DFT results

Task: estimate the LDA result for GaCuZnBeS4 (I-4) (remark: doubtful: it includes the strain energy of another functional's geometry).
Answer: enthalpy of mixing ΔH_mix from the I-42m end members Be2CuGaS4 and Zn2CuGaS4 -5.520 meV atom⁻¹